Simulation summary

| compound | symmetry | method | result |
|---|---|---|---|
| YbAg₂Si₂ | I4/mmm | r2SCAN | unscreened plasma energy of the conduction electrons 4.41 eV; minimum Drude plasma frequency over polarization directions 4.16 eV; lowest-energy plasmon 14.93 eV; αs (opaque sample) 46 %; luminous transmittance of a 10 nm thick film 35 %; width of the energy range where the principal components of Re ε differ in sign 0.00 eV |
| yttrium monocarbide (YC) | C2/m | r²SCAN+rVV10 | stiffness matrix element C44 37.1 GPa; stiffness matrix element C55 33.5 GPa; stiffness matrix element C66 28.4 GPa; stiffness matrix element C15 -7.5 GPa; stiffness matrix element C25 1.3 GPa; stiffness matrix element C35 -1.4 GPa |
| CaYAg₂Ga₄ | Amm2 | r2SCAN | colour parameter L* 80; CIELAB red-green coordinate a* 0.00; CIE 1976 b* coordinate 3; CIELAB chroma C* 3 |
| CaRu2Zn2C | P4/mmm | r2SCAN | mean net atomic charge of Ca from Bader analysis 1.42 e; mean net atomic charge of Ru from Bader analysis -0.08 e; mean net atomic charge of Zn from Bader analysis -0.11 e; mean net atomic charge of C from Bader analysis -1.04 e |
| CsAg₂TaTe₄ | Ama2 | r²SCAN+rVV10 | mean net atomic charge of Cs from Bader analysis 0.81 e; mean net atomic charge of Ag from Bader analysis 0.04 e; mean net atomic charge of Ta from Bader analysis 1.41 e; mean net atomic charge of Te from Bader analysis -0.58 e |
| TbIr₂Ge₂ | P4/nmm | r2SCAN | reflectivity at 450 nm 43 %; reflectivity at 550 nm 50 %; reflectivity at 633 nm 53 %; reflectivity at 650 nm 55 % |
| Cu3Se2 | P-421m | r2SCAN | μ0M 0.073 T; spin polarisation at the Fermi level -25 % |
| CaSn(OH)₂Br₂ | P3m1 | r2SCAN | average volume per atom 18 Å³/atom |
| CsPbFe₂Br₈ | Cm | r²SCAN+U+rVV10 | centroid of the occupied Fe 3d PDOS (E_VBM = 0) -4.80 eV; occupation n_4p per Br atom 5.5; centroid of the occupied Br 4p PDOS (E_VBM = 0) -2.04 eV |
| Sr3Fe2OsO9 | P-3m1 | r²SCAN+U | occupation n_3d per Fe atom 5.7; normalized first moment of the occupied Fe 3d projected density of states about EF -6.03 eV; occupation n_5d per Os atom 5.0; normalized first moment of the occupied Os 5d projected density of states about EF -5.66 eV; occupation n_2p per O atom 5.1; normalized first moment of the occupied O 2p projected density of states about EF -3.53 eV |
| Tl₂Pb₂O₃ | C2/c | r²SCAN with spin–orbit coupling | VB spin splitting 0.00 meV; linear-in-k valence-band spin-splitting parameter 0.00 eV Å; conduction-electron spin splitting 0.00 meV; conduction band spin splitting parameter αc 0.00 eV Å |
| TlH2SCl | Pmma | r²SCAN+rVV10 | intralayer electron effective mass 0.29 m_e; electron density-of-states effective mass 0.41 m_e; conduction-band effective DOS at 300 K 6.6e+18 per cm³; CB1–CB2 separation 0.37 eV; effective hole mass 0.56 m_e; hole mass mh along the layers 0.41 m_e |
| BaSn₂Te₃ | C2/c | r²SCAN+rVV10 | K/G 2.62; vl 2.83 km/s; transverse sound velocity 1.43 km/s; average sound velocity 1.60 km/s; Debye characteristic temperature 143 K; minimum lattice thermal conductivity 0.29 W/mK |
| LaPtCuSn2 | P4/nmm | r2SCAN | ħω_p 4.95 eV; root mean square (RMS) electron velocity on the Fermi surface 7.38 ×10⁵ m/s; ρ0 × λ 15.5 ×10⁻¹⁶ Ω m²; plasma frequency along the direction where it is lowest 3.97 eV; maximum plasma energy ħω_p 5.38 eV; ρ0λ along the best axis 13.1 ×10⁻¹⁶ Ω m² |
| AgIn₂Ga₂ | Ibam | r2SCAN | mean Bader atomic volume of silver 20.0 Å^3; mean Bader atomic volume of indium 24.2 Å^3; mean Bader atomic volume of gallium 21.1 Å^3 |
| LiUF₅ | I4₁/a | r²SCAN+U | magnitude of the U spin magnetic moment with spin-orbit coupling 1.60 μB; total spin mag. moment incl. SO coupling 1.90 μB per formula unit |